We ran DFT-LDA on tetragonal Fe$_2$AlSi (space group P4/mmm) and found that its DOS near E$_F$ (about ±0.4 eV) is 0.833 states/eV per atom. We ran DFT (PBEsol) on cubic NbO (space group Pm-3m) (under uniaxial strain of -0.5% in the [111] direction) and found that its lowest zone-centre optic mode frequency (negative when imaginary) is 161.8 cm⁻¹. We ran HSE06 hybrid DFT on monoclinic MoP$_2$ (space group C2/m) and found that its average volume per atom is 14.3 Å^3/atom. When monoclinic Cs$_2$Au$_2$Zn$_2$Te$_3$Se (space group Cm) is calculated with r2SCAN+D4, the average volume per atom is 32.9 Å^3/atom. We ran vdW-DF2 on monoclinic K$_2$ScSbTe$_4$ (space group P2/m) and found that its calculated band gap is 1.19 eV. We ran MACE-MPA-0 (machine-learned potential) on InGa2AlSb4 (space group C2/m) and found that its average volume per atom is 25.3 Å^3/atom. When tetragonal LuInOSe$_2$ (space group P4/nmm) is calculated with DFT (PBEsol), the elastic constant C$_{33}$ is 110.8 GPa, the elastic constant C$_{44}$ is 20.47 GPa, the ν$_H$ is 0.324, the longitudinal wave velocity of the polycrystalline aggregate is 4.021 km/s, the polycrystalline shear wave velocity is 2.050 km/s and the Debye characteristic temperature from elastic data is 251.1 K. When cubic V$_2$WMo (space group Fm-3m) is calculated with HSEsol, the average volume per atom is 13.9 Å^3/atom. We ran HSE06 hybrid DFT on orthorhombic TiVO$_4$ (space group Pnc2) and found that its ΔE$_f$ is -2.86 eV atom⁻¹. We ran optB86b-vdW on cubic Ni$_4$InGe$_3$ (space group Im-3m) and found that its average volume per atom is 13.6 Å^3/atom. When tetragonal Cd$_2$MgS$_2$Te (space group I-4m2) is calculated with r2SCAN meta-GGA, the electron effective mass is 0.16 mₑ. When rhombohedral B$_4$P$_2$AsSb (space group R3m) is calculated with DFT (PBEsol), the shear modulus (VRH average) is 124.2 GPa, the Hill Young's modulus E$_H$ is 287.9 GPa, the elastic constant C$_{11}$ is 315.3 GPa, the elastic constant C$_{12}$ is 56.93 GPa and the elastic constant C$_{13}$ is 43.21 GPa. When tetragonal BaRuAs (space group P4/nmm) is calculated with r2SCAN+SOC, the average volume per atom is 29.1 Å^3/atom. When tetragonal CaAgF$_4$ (space group I4/mcm) is calculated with DFT (PBEsol), the bulk elastic modulus is 77 GPa. We ran HSE06 hybrid DFT on orthorhombic Zn$_2$Cd$_2$SeTe$_3$ (space group Amm2) and found that its ρ is 5.564 g/cm^3, its mean nearest-neighbor separation is 2.635 angstrom, its length of lattice vector a is 4.394 angstrom, its unit-cell edge length b is 8.833 angstrom, its cell length c is 12.57 angstrom and its avg. distance from Zn to its 4 NNs is 2.637 angstrom. We ran mBEEF on rhombohedral Hf$_2$Mn$_3$Ga (space group R-3m) (under biaxial strain of +0.5% in the (0001) plane) and found that its DOS near E$_F$ (about ±0.2 eV) is 0.829 states/eV per atom, its E$_{strain}$ is 0.688 meV atom⁻¹ and its mean in-plane stress σ$_∥$ (positive = tensile) is 2.067 GPa. We ran vdW-DF-C09 on LaPtAu2 (space group I4/mmm) and found that its average volume per atom is 19.9 Å^3/atom. When rhombohedral BeCuP (space group R-3m) is calculated with DFT (PBEsol), the Debye characteristic temperature from elastic data is 508.1 K. When monoclinic CuSe$_2$O$_5$ (space group C2/c) is calculated with HISS (remark: not the ground state), the calculated band gap is 3.99 eV. We ran PET-OMAD-S (machine-learned potential) on orthorhombic Sr$_4$SeTe$_3$ (space group Cmmm) and found that its average volume per atom is 34.4 Å^3/atom. When ZnGeO3 (space group Amm2) (+0.8% uniaxial strain along [010]) is calculated with r2SCAN meta-GGA, the maximum distance from Ge to its first-shell neighbors is 1.809 angstrom and the average strain perpendicular to the loading direction is -0.290 %. We ran r2SCAN meta-GGA on orthorhombic Zn$_3$S$_2$Se (space group Cmc2$_1$) and found that its lowest zone-centre optic mode frequency (negative when imaginary) is 64.76 cm⁻¹, its direction-averaged lattice contribution to the thermal conductivity at 300 K is 19.24 W m-1 K-1 and its mean phonon thermal conductivity κ$_{ph}$ at 300 K, excluding phonon-isotope scattering is 20.45 W m-1 K-1. When orthorhombic B$_3$N$_2$P (space group C222) is calculated with DFT (PBEsol), the calculated lowest direct band-gap energy E$_{dir}$ is 1.173 eV. We ran r2SCAN+D3(BJ) on Sn2ZrS3Se3 (space group P3m1) (at 2 GPa) and found that its average volume per atom is 23.1 Å^3/atom.